Calculated properties

At the r2SCAN level, Ba2Pd2Se3S in Pm shows a mean nearest-neighbour (NN) distance of sulfur for a coordination number of 2 of 2.368 angstrom and a mean nearest-neighbour (NN) distance of selenium for a coordination number of 2 of 2.492 angstrom. At the rev-vdW-DF2 level, Ge2TeSSe2 in P21 shows a mean nearest-neighbour (NN) distance of sulfur for a coordination number of 2 of 2.267 angstrom and a mean nearest-neighbour (NN) distance of tellurium for a coordination number of 2 of 2.606 angstrom. At the r2SCAN level, SrSc$_2$S$_3$O in Cmc2$_1$, No. 36 shows a mean nearest-neighbour (NN) distance of sulfur for a coordination number of 2 of 2.561 angstrom. At the r2SCAN level, BaIrPtS5O in P1 shows a mean nearest-neighbour (NN) distance of sulfur for a coordination number of 2 of 2.347 angstrom. According to rev-vdW-DF2, Sb$_3$SeS$_2$ in P1, No. 1 has a mean nearest-neighbour (NN) distance of sulfur for a coordination number of 2 of 2.576 angstrom. At the HSE06 level, Sr$_2$Ag$_2$ZrSe$_2$S$_3$ in C2/m, No. 12 shows a mean nearest-neighbour (NN) distance of sulfur for a coordination number of 2 of 2.581 angstrom and a mean nearest-neighbour (NN) distance of selenium for a coordination number of 2 of 2.647 angstrom. At the r²SCAN+rVV10 level, Si$_4$SeS$_3$ in P1, No. 1 shows a mean nearest-neighbour (NN) distance of sulfur for a coordination number of 2 of 2.157 angstrom. According to r2SCAN, Ga5N3Se2S in Pmm2 has a mean nearest-neighbour (NN) distance of sulfur for a coordination number of 2 of 2.242 angstrom. According to PBEsol, Ge$_2$Te$_3$S in C2, No. 5 has a mean nearest-neighbour (NN) distance of sulfur for a coordination number of 2 of 2.257 angstrom and a mean nearest-neighbour (NN) distance of tellurium for a coordination number of 2 of 2.626 angstrom. According to r2SCAN, InGaTeS in Ima2, No. 46 has a mean nearest-neighbour (NN) distance of sulfur for a coordination number of 2 of 2.297 angstrom. At the HSE06 level, Rb$_2$Al$_2$SeS$_3$ in Pm, No. 6 shows a mean nearest-neighbour (NN) distance of sulfur for a coordination number of 2 of 2.251 angstrom and a mean nearest-neighbour (NN) distance of selenium for a coordination number of 2 of 2.384 angstrom. According to HSE06, Si$_2$S$_3$O in C2, No. 5 has a mean nearest-neighbour (NN) distance of sulfur for a coordination number of 2 of 2.124 angstrom and a mean nearest-neighbour (NN) distance of oxygen for a coordination number of 2 of 1.637 angstrom.